Simulation summary

TM predicts that the (10-10) surface of SrNiSi2 (space group R-3m) (5.6 Å film) has a work function of 3.42 eV.